WHf2SSe5 (Cm) / r²SCAN (remark: doubtful: it includes the strain energy of another functional's geometry) / formation energy -1.1 eV/atom
V3Fe4 (I4/mmm) / PBEsol (remark: doubtful) / volume 12 Å³/atom